{"compound": "ScNbPd14", "space_group": "P4/mmm, No. 123", "system": "cadmium-on-palladium substitution (Cd(Pd)) (site 2 of 5), 1 in every 28 substituted", "method": "PET-OMat-S (machine-learned potential)", "substitution energy E_sub [eV]": -1.1}
{"compound": "MgZr9In2", "space_group": "P4/mmm", "system": "Al substituting for Mg, 1 in 4", "method": "PBEsol", "substitution energy E_sub [eV]": -1.4}
{"compound": "Mg2SiO4", "space_group": "Cmc21, No. 36", "system": "tellurium-on-magnesium substitution (Te(Mg)) (4-fold site), 1 in every 20 substituted", "method": "LDA", "remark": "doubtful: it includes the strain energy of another functional's geometry", "substitution energy E_sub [eV]": 8.9}
{"compound": "AgCN4H4", "space_group": "P-1, No. 2", "system": "platinum-on-silver substitution (Pt(Ag)), 1 in every 4 substituted", "method": "LDA", "remark": "doubtful: it includes the strain energy of another functional's geometry", "substitution energy E_sub [eV]": 1.4}
{"compound": "Zn3Ta2O8", "space_group": "C2/c", "system": "Br substituting for O (site 3 of 4), 1 in 16", "method": "r2SCAN", "substitution energy E_sub [eV]": 5.3}
{"compound": "Ta9Co2S6", "space_group": "P-62m", "system": "Fe substituting for Co, 1 in 4", "method": "r2SCAN", "substitution energy E_sub [eV]": 0.5}
{"compound": "TiOBr", "space_group": "Pmmn, No. 59", "system": "chlorine-on-bromine substitution (Cl(Br)), 1 in every 8 substituted", "method": "HSE06+D3(BJ)", "remark": "doubtful: the cells may differ in a second way, such as a distortion that only some of them made, so their differences needn't come from the stated change", "substitution energy E_sub [eV]": -0.7}
{"compound": "Sc4As3Se", "space_group": "Cmmm, No. 65", "system": "iodine-on-selenium substitution (I(Se)), 1 in every 4 substituted", "method": "PBEsol", "substitution energy E_sub [eV]": 1.8}
{"compound": "Mn2Ni5Ge", "space_group": "Pbam", "system": "Co substituting for Ni (site 3 of 3), 1 in 20", "method": "r2SCAN+rVV10", "remark": "doubtful: it includes the strain energy of another functional's geometry", "substitution energy E_sub [eV]": 0.3}
{"compound": "Hg3Zn5Te8", "space_group": "Cm, No. 8", "system": "copper-on-zinc substitution (Cu(Zn)) (site 3 of 4), 1 in every 10 substituted", "method": "PBEsol", "substitution energy E_sub [eV]": 0.9}
{"compound": "SrCa2WN4", "space_group": "Pmn21, No. 31", "system": "silver-on-strontium substitution (Ag(Sr)), 1 in every 4 substituted", "method": "r2SCAN", "substitution energy E_sub [eV]": 4.9}
{"compound": "MgScPt", "space_group": "P31m, No. 157", "system": "cadmium-on-magnesium substitution (Cd(Mg)), 1 in every 9 substituted", "method": "HSE06", "substitution energy E_sub [eV]": 0.3}
{"compound": "Sn2GeSi3N8", "space_group": "R3m, No. 160", "system": "cerium-on-tin substitution (Ce(Sn)) (4-fold site), 1 in every 4 substituted", "method": "HSE06", "remark": "doubtful: it includes the strain energy of another functional's geometry", "substitution energy E_sub [eV]": -2.2}
{"compound": "ZnAs2", "space_group": "P21/c", "system": "Au substituting for Zn (site 1 of 2), 1 in 16", "method": "r2SCAN+D3(BJ)+SOC", "remark": "doubtful: it includes the strain energy of another functional's geometry", "substitution energy E_sub [eV]": 1.1}
{"compound": "NbV2", "space_group": "P63/mmc", "system": "Mn substituting for V (6-fold site), 1 in 24", "method": "r2SCAN", "substitution energy E_sub [eV]": -0.3}
{"compound": "Ga2B5N6As", "space_group": "Cm, No. 8", "system": "cadmium-on-gallium substitution (Cd(Ga)) (3-fold site), 1 in every 6 substituted", "method": "PET-OMat-S (machine-learned potential)", "substitution energy E_sub [eV]": 2.7}
{"compound": "Li2CdSiO4", "space_group": "Pmn21, No. 31", "system": "indium-on-silicon substitution (In(Si)), 1 in every 4 substituted", "method": "r2SCAN", "substitution energy E_sub [eV]": 8.0}
{"compound": "CaTaAs2", "space_group": "R-3m", "system": "La substituting for Ca, 1 in 7", "method": "optB88-vdW", "substitution energy E_sub [eV]": -0.2}
{"compound": "Pd5Zn6", "space_group": "C2/m, No. 12", "system": "silver-on-palladium substitution (Ag(Pd)) (site 3 of 3), 1 in every 15 substituted", "method": "PBEsol", "substitution energy E_sub [eV]": 1.1}
{"compound": "Cs2NaLi3As2", "space_group": "Pm, No. 6", "system": "potassium-on-sodium substitution (K(Na)), 1 in every 4 substituted", "method": "HSE06", "substitution energy E_sub [eV]": 0.5}
{"compound": "Y3AuAl3Ge2", "space_group": "P31m, No. 157", "system": "hafnium-on-yttrium substitution (Hf(Y)), 1 in every 9 substituted", "method": "r2SCAN", "substitution energy E_sub [eV]": 1.3}
{"compound": "WMn2Si", "space_group": "P4/mmm, No. 123", "system": "aluminum-on-silicon substitution (Al(Si)), 1 in every 8 substituted", "method": "r2SCAN", "substitution energy E_sub [eV]": 0.2}
{"compound": "ZrNiCuAl", "space_group": "F-43m", "system": "Fe substituting for Cu, 1 in 8", "method": "PBEsol", "substitution energy E_sub [eV]": 0.2}
{"compound": "Ca3Ni4Cu4", "space_group": "I-42m, No. 121", "system": "iron-on-copper substitution (Fe(Cu)), 1 in every 12 substituted", "method": "HSE06", "remark": "doubtful: it includes the strain energy of another functional's geometry", "substitution energy E_sub [eV]": 0.2}
{"compound": "WCr4Al", "space_group": "F-43m, No. 216", "system": "cobalt-on-chromium substitution (Co(Cr)), 1 in every 16 substituted", "method": "PBEsol", "substitution energy E_sub [eV]": 0.3}
{"compound": "4H-Ag", "space_group": "P63/mmc, No. 194", "system": "tin at a substitutional site (Sn(Ag)) (site 1 of 2), 1 in every 36 substituted", "method": "r2SCAN+SOC", "remark": "doubtful", "substitution energy E_sub [eV]": -0.2}
{"compound": "TaW3S2Se6", "space_group": "Pmm2", "system": "Cl substituting for Se (site 1 of 3), 1 in 12", "method": "rVV10", "substitution energy E_sub [eV]": 0.1}
{"compound": "TaMoCo3Al7", "space_group": "P1", "system": "Si substituting for Al (next to 10 Al, 1 Mo and 1 Ta), 1 in 21", "method": "optB88-vdW", "remark": "doubtful: it includes the strain energy of another functional's geometry", "substitution energy E_sub [eV]": 0.3}
{"compound": "D019 MoIr3", "system": "yttrium-on-molybdenum substitution (Y(Mo)), 1 in every 6 substituted", "method": "MS-PBEl", "substitution energy E_sub [eV]": 0.0}
{"compound": "L10 NiFe", "space_group": "P4/mmm, No. 123", "system": "rhenium-on-nickel substitution (Re(Ni)), 1 in every 16 substituted", "method": "MACE-MPA-0 (machine-learned potential)", "substitution energy E_sub [eV]": 0.6}
{"compound": "stannite Cu2HgSnSe4", "system": "bismuth-on-tin substitution (Bi(Sn)), 1 in every 5 substituted", "method": "rev-vdW-DF2", "remark": "doubtful: it includes the strain energy of another functional's geometry", "substitution energy E_sub [eV]": 0.8}
{"compound": "Cs4HClBr2", "space_group": "P2/m", "system": "Te substituting for Cl, 1 in 4", "method": "HSE06", "substitution energy E_sub [eV]": 3.4}